When an ordered monolayer of the phosphonic acid C6H7O3P (R-PO(OH)2 → RPO3* + H2, R = phenyl) on Ru(0001) (clean surface) is calculated with optB88-vdW on rev-vdW-DF2 geometries (remark: this kind of calculation missed its lab check), the surface coverage that minimizes the energy per molecule (out of 3.17, 3.97 and 4.54) is 3.97 molecules/nm².

We ran rev-vdW-DF2 on an ordered monolayer of the sulfonic acid C18H38O3S (R-SO3H → RSO3* + H*, R = octadecyl, H* on a surface anion) on bare anatase TiO2(101) slab (remark: this kind of calculation missed its lab check) and found that its surface coverage that minimizes the energy per molecule (out of 2.58, 3.45 and 5.17) is 2.58 molecules/nm².

When an ordered monolayer of the alkyne C12H5F17 (R-C≡CH → RCC* + ½ H2, R = 1H,1H,2H,2H-perfluorodecyl) on Cu(111) (clean surface) is calculated with rev-vdW-DF2 (remark: this kind of calculation missed its lab check), the surface coverage that minimizes the energy per molecule (out of 2.6, 3.04 and 3.64) is 3.04 molecules/nm².

We ran r²SCAN+rVV10 on rev-vdW-DF2 geometries on an ordered monolayer of the carboxylic acid C12H24O2 (R-COOH → RCOO* + ½ H2, R = undecyl) on bare Mo(110) (remark: this kind of calculation missed its lab check; at one density or more, a carboxylate has bent over, and binds through its carbon too) and found that its surface coverage that minimizes the energy per molecule (out of 3.58, 4.09 and 4.77) is 3.58 molecules/nm².

We ran optB88-vdW on rev-vdW-DF2 geometries on an ordered monolayer of the thiol C4H10S (R-SH → RS* + H*, R = butyl, H* on a surface anion) on bare m-HfO2(001) surface (remark: this kind of calculation missed its lab check) and found that its grafting density that minimizes the energy per molecule (candidates 2.53 and 3.79) is 2.53 molecules/nm².

We ran r²SCAN+rVV10 on rev-vdW-DF2 geometries on an ordered monolayer of the thiol C4H10S (R-SH → RS* + ½ H2, R = butyl) on Ni(111) (clean surface) (remark: this kind of calculation missed its lab check) and found that its surface coverage that minimizes the energy per molecule (out of 3.85, 4.81 and 5.5) is 3.85 molecules/nm².

We ran optB88-vdW on rev-vdW-DF2 geometries on an ordered monolayer of the carboxylic acid C13H26O2 (R-COOH → RCOO* + H*, R = dodecyl, H* on a surface anion) on bare m-WO3(001) surface (remark: this kind of calculation missed its lab check; at one density or more, protons moved, so the layer isn't quite the equation's product) and found that its grafting density that minimizes the energy per molecule (candidates 1.84 and 3.69) is 3.69 molecules/nm².

We ran BEEF-vdW on rev-vdW-DF2 geometries on an ordered monolayer of the sulfonic acid C4H10O3S (R-SO3H → RSO3* + H*, R = butyl, H* on a surface anion) on unfunctionalized Cu2O(111) (remark: this kind of calculation missed its lab check; a non-stoichiometric surface may be more stable; at one density or more, not every molecule is bonded to the surface; at one density or more, protons moved, so the layer isn't quite the equation's product; at one density or more, includes a rearrangement of the surface) and found that its grafting density that minimizes the energy per molecule (candidates 3.23 and 4.84) is 3.23 molecules/nm².

When an ordered monolayer of the thiol C6H6S (R-SH → RS* + H*, R = phenyl, H* on a surface anion) on bare m-ZrO2(-111) surface is calculated with rev-vdW-DF2 (remark: this kind of calculation missed its lab check; at one density or more, protons moved, so the layer isn't quite the equation's product), the grafting density that minimizes the energy per molecule (candidates 2.25 and 4.51) is 2.25 molecules/nm².

We ran r²SCAN+rVV10 on rev-vdW-DF2 geometries on an ordered monolayer of the thiol C10H5F17S (R-SH → RS* + ½ H2, R = 1H,1H,2H,2H-perfluorodecyl) on W(110) (clean surface) (remark: this kind of calculation missed its lab check) and found that its surface coverage that minimizes the energy per molecule (out of 2.36, 2.83 and 3.54) is 2.36 molecules/nm².

When an ordered monolayer of the carboxylic acid C19H38O2 (R-COOH → RCOO* + ½ H2, R = octadecyl) on Au(111) (clean surface) is calculated with rev-vdW-DF2 (remark: this kind of calculation missed its lab check; without the herringbone reconstruction), the surface coverage that minimizes the energy per molecule (out of 3.92, 4.58 and 5.49) is 5.49 molecules/nm².

We ran optB88-vdW on rev-vdW-DF2 geometries on an ordered monolayer of the carboxylic acid C3H6O2 (R-COOH → RCOO* + ½ H2, R = ethyl) on Co(0001) (clean surface) (remark: this kind of calculation missed its lab check) and found that its surface coverage that minimizes the energy per molecule (out of 3.81, 4.76 and 5.44) is 4.76 molecules/nm².